DFT results

We ran r2SCAN+U on FeCuLi2O4 (P2/m, #10) and found that its density of states effective mass for electrons is 5.3 m_0, its CB effective density of states at 300 K is 3.1e+20 cm⁻³, its gap to the next-higher conduction band in the same spin channel is 0.51 eV, its valence-band hole effective mass is 2.3 m_0, its m_dh* is 4.0 m_0 and its effective DOS N_v (T = 300 K) is 2e+20 cm⁻³.
When KGaAsH (P3m1) is calculated with r2SCAN meta-GGA, the average Bader charge of K is 0.79 e, the average Bader charge of Ga is 0.76 e, the average Bader charge of As is -1.02 e and the average Bader charge of H is -0.53 e.
We ran r2SCAN meta-GGA on SnDy3C (Pm-3m, #221) and found that its wavelength at the reflectance minimum is 440 nm and its dip reflectance is 37 %.
We ran r2SCAN meta-GGA on AuPtPd2Ba8 (P2/m, #10) and found that its ΔE_f is -0.55 eV per atom.